monoclinic HfO₂, La–Nb defect pair (LaHf–NbHf), charge -1, spin 1/2, about C1 symmetry, nucleus: O with 3 Hf at 2.07 to 2.32 Å, 1 Nb at 2.27 Å and 1 O at 2.37 Å, 2.27 Å from the atom with the most spin
functional: PBEsol on HSE06 geometries
remark: the sign means little, as η is near 1
quadrupole coupling eQVzz/h of ¹⁷O: 1.23 MHz

alpha-Al₂O₃ in R3̄c, Ga–Cu defect pair (Ga(Al)–Cuᵢ), charge +3, spin 1, about C1 symmetry, nucleus: O with 4 Al at 1.91 to 2.12 Å and 1 Cu at 1.92 Å, 1.92 Å from the atom with the most spin, the lower in isotropic coupling's size of 2 such
functional: r2SCAN on HSE06 geometries
quadrupole coupling eQVzz/h of ¹⁷O: -3.32 MHz
net spin on the atom (in its Voronoi cell): 0.157 electrons

HfSiO₄ in I4₁/amd, Ti–H defect pair (Ti(Hf)–Hᵢ), charge 0, spin 1/2, about C1 symmetry, nucleus: O with 1 Si at 1.62 Å, 1 Ti at 2.14 Å and 1 Hf at 2.23 Å, 2.14 Å from the atom with the most spin
functional: PBEsol on HSE06 geometries
remark: the sign means little, as η is near 1
quadrupole coupling eQVzz/h of ¹⁷O: 2.67 MHz